Calculated properties

r²SCAN predicts that F on O's site in amorphous InGaZnO4 of low density (5.24 g/cm³) (at an O site originally bonded to Ga at 1.86 Å, Ga at 1.88 Å, Zn at 2.04 Å) (remark: a learned potential made the glass; not checked against measurements; one site in one model; in a larger cell the conduction band may take its electrons) has a (1+/1−) charge transition level below the CBM of -0.89 eV.